First-principles data

When La2Zn [P4/mmm] is calculated with r2SCAN meta-GGA, the resistivity times mean free path along worst axis is 93.7 ×10⁻¹⁶ Ω m².
We ran r²SCAN+rVV10 on Bi<sub>8</sub>Rh<sub>3</sub>Y<sub>4</sub> [P-4m2, #115] and found that its resistivity times mean free path along worst axis is 91.4 ×10⁻¹⁶ Ω m² and its spin polarisation of current is 12 %.
When CoScC [C2/m, #12] is calculated with r2SCAN meta-GGA, the resistivity times mean free path along worst axis is 36.8 ×10⁻¹⁶ Ω m².
When LaIrPdSn2 [P4/nmm] is calculated with r2SCAN meta-GGA, the resistivity times mean free path along worst axis is 21.7 ×10⁻¹⁶ Ω m².
When Sc4Ni2Ir [R-3m] is calculated with r2SCAN meta-GGA, the resistivity times mean free path along worst axis is 21.1 ×10⁻¹⁶ Ω m².
We ran r2SCAN meta-GGA on NiSc<sub>3</sub> [Immm, #71] and found that its resistivity times mean free path along worst axis is 12.8 ×10⁻¹⁶ Ω m².
We ran r2SCAN meta-GGA on CaY3Al2 [Pmma] and found that its resistivity times mean free path along worst axis is 178 ×10⁻¹⁶ Ω m².
We ran r2SCAN meta-GGA on Pd<sub>5</sub>RhFe<sub>4</sub> [C2/m, #12] and found that its resistivity times mean free path along worst axis is 13.9 ×10⁻¹⁶ Ω m² and its spin polarisation of current is 67 %.